an extra Au atom in organosilicate glass (SiCOH) with one methyl group to each Si, charge 0, mean over cells by HSE06 on r²SCAN geometries (remark: not checked against measurements; the glass is a bond-switching model; a saddle is unconfirmed; a lower path may be missing) => migration barrier over 10 Å from the lowest-energy site 1.18 eV
transition state of N penetration into the stepped Ru(10-15) surface, most weakly bound N adatom at a coverage of 9.9 atoms/nm² (10 per cell), the rest remaining adsorbed, between its most stable surface site and its most stable subsurface site within 2.15 Å of the surface by rev-vdW-DF2 (remark: rough, as the saddle is mainly a motion of other atoms; the saddle leads to a state with another adatom moved) => N vib. freq. (fixed host, lower of 2 modes ⊥ to path) 532 cm-1, vibrational wavenumber of N in the frozen host (upper of two modes normal to the path) 662 cm-1
ordered In0.5Al0.5P in P-4m2, Ag on the Al site by DD-RSH-CAM => emission bandwidth at 300 K for electron capture by a center of charge -1 0.21 eV
a-InGaO (In:Ga = 1:5), In atom (neighbours O at 2.04, 2.09, 2.13, 2.13 and 2.39 Å; nearest metal Ga at 3.12 Å; 2.67 Å from the defect) at an O vacancy (charge +2; the missing O was bonded to 1 In and 2 Ga; nearest metals Ga at 2.5 Å, In at 2.7 Å, In at 3.4 Å, Ga at 3.6 Å and Ga at 3.7 Å) by HSE06 ΔSCF on r²SCAN geometries (remark: not checked against measurements; a learned potential made the glass; includes a lasting rearrangement of the glass; without the cell's charged background, about 0.2 eV higher per unit of positive charge) => ΔE_B(In 3d) with respect to the pristine-film In average 0.47 eV
reaction TiN(s) + Ti(CH3CH(CH3)O)4(g) → 2 TiO2(s) + 5 C(s) + 1/2 N2(g) + 7 CH4(g) by r²SCAN+rVV10//rev-vdW-DF2 (remark: this method missed its lab check, putting depositions too far uphill) => reaction energy from total electronic energies -5.59 eV, Gibbs reaction energy at 200 °C, all gases at 1 bar each -9.96 eV, Gibbs reaction energy at 300 °C, all gases at 1 bar each -10.73 eV, Gibbs reaction energy at 400 °C, all gases at 1 bar each -11.49 eV
phosphorus vacancy near the interface of Al2O3 with the In-terminated (001) surface of InP, 7.9 Å into the InP from interface 2, the lower cation-terminated (001) face of InP against Al2O3, at a site bonded to 4 In by HSE06 (remark: one site in one model; a metastable level; this method missed its lab check; includes rebonding) => trap energy E_T − E_v in InP band-edge reference, vertical transition +2 → +1 0.80 eV, E(q = +1, geometry of q = +2) − E(q = +1, relaxed geometry) 0.64 eV, 1D configuration coordinate offset ΔQ, charge states +2/+1 15.2 amu^½ Å
amorphous In-Ga-Zn oxide (In:Ga:Zn = 1:2:1), H atom (neighbours Ga at 1.63 Å (which has 4 O), Ga at 1.77 Å (4 O); nearest O at 2.44 and 2.53 Å) at interstitial H (charge -1; as H on metal; nearest metals Ga at 1.6 Å, Ga at 1.8 Å, Ga at 2.8 Å, In at 3.0 Å and Ga at 3.2 Å) by LAK on r²SCAN geometries (remark: such values missed their lab check, which had only other elements; a learned potential made the glass; usually not the lowest form at this charge) => ²H quadrupolar coupling constant (C_Q) 0.105 MHz, asymmetry η_Q of the quadrupole coupling tensor 0.04
protolysis reaction TaI5(g) + (CH3)3CNH2(g) → Ta((CH3)3CNH)I4(g) + HI(g) by ωB97X-D3(BJ) => first reactant's reacting Ta–I bond length 2.61 angstrom, MBO of the reacting Ta–I bond in reactant 1 1.26, atomic charge of Ta in the first reactant from Hirshfeld population analysis 0.34 e, H–N bond length (reacting bond, second reactant) 1.02 angstrom, second-reactant Mayer bond order for the H–N bond that undergoes reaction 0.99